Simulation summary

DFT-PBE predicts that orthorhombic NaOH (#57) has a calculated density of 2.195 g/cm3, an avg. NN distance rNN of 1.439 Å, a unit-cell parameter a of 3.200 Å, a lattice constant b of 6.041 Å, a unit cell dimension c of 6.262 Å and a closest interatomic contact involving sodium of 2.365 Å. Experiment gives NaOH (Cmcm) a density of 2.03 g/cm³.
DFT-PBE gives thiospinel CuRh₂S₄ a calculated density of 5.447 g/cm3, an avg. NN distance rNN of 2.329 Å and a mean Rh-site bond distance (CN = 6) of 2.383 Å. Experimentally, CuRh2S4 (Fd-3m) has a density of 5.48 g/cm³ (cuprorhodisite).
DFT (LDA) predicts that trigonal Cd₆S₅Se (#156) has a calculated density of 5.160 g/cm3, an avg. NN distance rNN of 2.506 Å, a unit-cell parameter a of 4.108 Å, a unit cell dimension c of 20.12 Å and a mean Cd-site bond distance (CN = 4) of 2.516 Å.
DFT-r2SCAN gives Ag8S (F-43m) a calculated density of 8.133 g/cm3, an avg. NN distance rNN of 2.655 Å, a unit-cell parameter a of 9.008 Å and a closest interatomic contact involving silver of 2.279 Å.
DFT-PBEsol gives monoclinic In₂Al₂GaN₅ (#5) a calculated density of 5.662 g/cm3, an avg. NN distance rNN of 1.951 Å, a unit-cell parameter a of 10.29 Å, a lattice constant b of 4.647 Å, a unit cell dimension c of 7.290 Å and a lattice angle β of the conventional cell of 134.6 °.
DFT-PBEsol gives vacancy-ordered double perovskite Cs₂SnCl₆ (#225) ([001] axis strained uniaxially by +0.8%) a calculated density of 3.570 g/cm3, an avg. NN distance rNN of 2.718 Å, a shortest bond length from Cl to its first coordination sphere of 2.450 Å, a longest Cl bond length in the first coordination shell of 2.453 Å and an average strain perpendicular to the loading direction of -0.233 %.
DFT-PBE gives orthorhombic MgCrF₄ (#65) a calculated density of 3.458 g/cm3, an avg. NN distance rNN of 1.995 Å, a unit-cell parameter a of 6.596 Å, a lattice constant b of 6.763 Å, a unit cell dimension c of 3.278 Å and a mean Cr-site bond distance (CN = 6) of 2.112 Å.
DFT (LDA) predicts that osbornite (TiN) has a calculated density of 5.641 g/cm3, an avg. NN distance rNN of 2.088 Å, a unit-cell parameter a of 4.177 Å and a mean Ti-site bond distance (CN = 6) of 2.088 Å. When it is measured, the density is 5.4 g/cm³ (cubic, 293 K) and a = 4.24 Å.